DFT results

| formula | space group | functional | remark | E_f [eV/atom] |
|---|---|---|---|---|
| Al3N2P | Imm2 | DFT-LDA | - | -1.17 |
| Ag4Te3 | R-3m | GGA-PBEsol | - | 0.02 |
| ordered Ta0.5Nb0.5C | P-6m2 | vdW-DF-C09 | - | -0.48 |
| Cd4CBr4 | I4/mmm | SevenNet-l3i5 (machine-learned potential) | - | -0.16 |
| SiGe2P4 | P21/m | PET-MAD-S 1.6 (machine-learned potential) | - | 0.19 |
| Ta3Co2Ga6 | Pmmn | GGA-PBE | - | -0.18 |
| Hf2Ti2C3N | R3m | DFT-LDA | - | -1.27 |
| Gd2Co15Ni2 | R-3m | PBE+U | - | -0.09 |
| CaMgS2 | R-3m | r2SCAN+D3(BJ) | doubtful: it includes the strain energy of another functional's geometry | -2.14 |
| Li5Ta4O8 | F-43m | PW91 | doubtful: it includes the strain energy of another functional's geometry | -1.97 |
| Mo4S3Se4Te | Pm | PBE+D3(BJ) | - | -0.74 |
| CuAuO2 | P-3m1 | GGA-PBE | doubtful: it includes the strain energy of another functional's geometry | 0.00 |
| PtAu4 | Immm | SevenNet-l3i5 (machine-learned potential) | - | 0.03 |
| TiMoSe2Te2 | P3m1 | MACE-MPA-0 (machine-learned potential) | doubtful: it includes the strain energy of another functional's geometry | -0.63 |
| ordered Si0.5Ge0.25Sn0.25 | P-6m2 | GGA-PBEsol | - | 0.12 |
| FeCoSn2 | P21 | SevenNet-l3i5 (machine-learned potential) | - | 0.11 |
| CeHfO4 | C2/c | RPBE | doubtful: it includes the strain energy of another functional's geometry | -3.18 |
| B19 TiPt | Pmma | MACE-MPA-0 (machine-learned potential) | - | -0.93 |
| TaSi6C7 | R3m | PET-OMat-S (machine-learned potential) | - | -0.15 |
| IrTe2 | Pnnm | GGA-PBE | - | -0.16 |
| ordered Hf0.4Ti0.6O2 | R-3m | SevenNet-l3i5 (machine-learned potential) | - | -3.04 |
| ordered GaTe0.5S0.5 | R-3m | r²SCAN | - | -0.26 |
| V6FePd | Pm-3 | GGA-PBEsol | - | -0.18 |
| Ta3SbO10 | Pm | TPSS | doubtful: it includes the strain energy of another functional's geometry | -2.44 |
| ordered Hf0.75Ti0.25S2 | P2/m | WC | doubtful: it includes the strain energy of another functional's geometry | -1.65 |
| CuScSn2O6 | Amm2 | DFT-LDA | - | -1.71 |
| HfSn3O8 | Pmmm | MACE-MPA-0 (machine-learned potential) | - | -2.10 |
| Ca2AgInO4 | P4/mmm | SevenNet-0 (machine-learned potential) | - | -1.69 |
| La2YScO6 | P3m1 | SevenNet-l3i5 (machine-learned potential) | - | -3.38 |
| ordered W0.75Mo0.25 | Pm-3n | MACE-MPA-0 (machine-learned potential) | - | 0.16 |
| Pb2MgF6 | I4/mmm | r2SCAN+rVV10 | - | -3.03 |
| YLuAl2O6 | I-42m | GGA-PBEsol | - | -3.52 |